Simulation summary

Within PBEsol+D3, NaSr2InI4Br2 in P1 (remark: doubtful: it includes the strain energy of another functional's geometry) is found to have a mixing enthalpy with respect to R3 NaSr2InBr6 and R3 NaSr2InI6 of 5.037 meV atom⁻¹.